We ran rev-vdW-DF2 with HSE06 band edges on the K interstitial (K_i) in fluorite CaF2 (chemical potentials referenced to the elemental phases) (remark: a lower state may be missing; not checked against measurements) and found that its formation energy with Fermi level in mid gap is 0.49 eV and its most stable charge with Fermi level in mid gap is 1 e.

We ran rev-vdW-DF2 with HSE06 band edges on a P atom occupying an O lattice site (P_O) in HfZrO4 (space group Cmmm, no. 65) (Wyckoff 4g, CN = 1 (Hf) + 2 (Zr), ⟨d⟩ = 2.10 Å, μ = μ(pure element) for each species) (remark: an unsure finite-size correction; not checked against measurements) and found that its formation energy with Fermi level in mid gap is 5.97 eV and its most stable charge with Fermi level in mid gap is 5 e.

We ran r2SCAN+rVV10 with HSE06 band edges on a Zr atom occupying a Sb lattice site (Zr_Sb) in BiSbTe3 (space group P2/m, no. 10) (atomically ordered alloy, each species in equilibrium with its pure elemental phase) (remark: an unsure finite-size correction; not checked against measurements) and found that its formation energy with Fermi level in mid gap is -2.25 eV and its most stable charge with Fermi level in mid gap is 1 e.

When the N interstitial (N_i) in sphalerite (ZnS) (chemical potentials referenced to the elemental phases) is calculated with r2SCAN with HSE06 band edges (remark: a lower state may be missing; not checked against measurements), the formation energy with Fermi level in mid gap is 3.74 eV and the most stable charge with Fermi level in mid gap is 0.00 e.